First-principles data

indium(III) fluoride (InF3) (R-3c); HSE06; magnetic moment 0.0 μB/atom
Fe2 K1 O4 Tl1 (R-3); r2SCAN; magnetic moment 0.0 μB/atom
Zr3CoSi3 (C2/m); r2SCAN; magnetic moment 0.0 μB/atom
chalcopyrite copper aluminium diselenide (I-42d); r²SCAN+rVV10; magnetic moment 0.0 μB/atom
Hf2In3C (P63/mmc); r2SCAN; magnetic moment 0.0 μB/atom
Fe3 Li3 Mn2 O8 (P2); r2SCAN (remark: the magnetic order is undecided); magnetic moment 0.0 μB/atom
Mn2FeO6 (P1); r²SCAN+U (remark: the magnetic order is undecided); magnetic moment 0.0 μB/atom
Al1 Cs2 F6 Na1 (Fm-3m); r2SCAN; magnetic moment 0.0 μB/atom
lithium manganese(III) oxide (LiMnO2) (C2); r2SCAN; magnetic moment 0.0 μB/atom
Cl4 Mn1 O1 Ru1 (C2/m); r²SCAN+U; magnetic moment 0.0 μB/atom
Au3 Cs1 K2 S3 (Cmcm); r²SCAN+rVV10; magnetic moment 0.0 μB/atom
Mn6Ru2Pt (I4/mmm); r2SCAN; magnetic moment 0.0 μB/atom
Cl6 Cr1 Cs2 (Fm-3m); r²SCAN+U (remark: the magnetic order is undecided); magnetic moment 0.2 μB/atom
Mn1 P1 Tl1 (P4/nmm); r²SCAN+rVV10; magnetic moment 0.0 μB/atom
In1 S2 Sc1 (R-3m); r²SCAN+rVV10; magnetic moment 0.0 μB/atom
NdMgAg2 (Fm-3m); PBE (remark: 4f moments left out); magnetic moment 0.0 μB/atom